Simulation summary

(110) surface of molybdenum with a 2×1 superstructure of oxygen in threefold hollows at half-monolayer coverage, surface Mo atom (bonded to 2 O and 10 Mo, and to O of the adsorbate; 1.1 Å below the adsorbate-free surface's top heavy atom) beside the adsorbed product of the step MoO2Cl2 → MoO2Cl* + Cl*, adsorbate coverage of 0.89 per nm²
functional: r2SCAN+rVV10
remark: the product may have lower forms
minimum bond distance r_min(Mo–O): 2.02 Å
max. Mo-O bond distance: 2.18 Å
minimum bond distance r_min(Mo–Mo): 2.58 Å
largest bonded Mo–Mo distance: 3.24 Å
surface–adsorbate Mo–O bond length: 2.27 Å